First-principles data

- Th3P4-type As4Th3: PBEsol, quasi-harmonic to first order mean linear thermal expansion at 300 K by PBEsol 8.4 10⁻⁶/K, mean linear thermal expansion from 300 to 1000 K by PBEsol 8.6 10⁻⁶/K, mean Grüneisen parameter at 300 K by PBEsol 1.61, thermal pressure coefficient at 300 K by PBEsol 2.66 MPa/K
- cubic As4Ho3Sc (Pm-3m, cubic): PBEsol, quasi-harmonic to first order mean linear thermal expansion at 300 K by PBEsol 10.3 10⁻⁶/K, mean linear thermal expansion from 300 to 1000 K by PBEsol 10.7 10⁻⁶/K, mean Grüneisen parameter at 300 K by PBEsol 1.50, thermal pressure coefficient at 300 K by PBEsol 2.64 MPa/K
- hexagonal B2Nb4SSn (P-6m2, hexagonal): PBEsol, quasi-harmonic to first order mean linear thermal expansion at 300 K by PBEsol 6.5 10⁻⁶/K, mean linear thermal expansion from 300 to 1000 K by PBEsol 7.3 10⁻⁶/K, mean Grüneisen parameter at 300 K by PBEsol 1.51, thermal expansion along a at 300 K by PBEsol 5.3 10⁻⁶/K, thermal expansion along b at 300 K by PBEsol 5.3 10⁻⁶/K, thermal expansion along c at 300 K by PBEsol 8.9 10⁻⁶/K
- cubic LiS4Zr2 (Fd-3m, cubic): PBEsol, quasi-harmonic to first order mean linear thermal expansion at 300 K by PBEsol 8.0 10⁻⁶/K, mean linear thermal expansion from 300 to 1000 K by PBEsol 9.3 10⁻⁶/K, mean Grüneisen parameter at 300 K by PBEsol 0.80, thermal pressure coefficient at 300 K by PBEsol 1.45 MPa/K